r2SCAN gives an ultrathin sheet of hafnium zirconium sulfide (Hf2ZrS6) an ionization potential (IP) of 6.64 eV.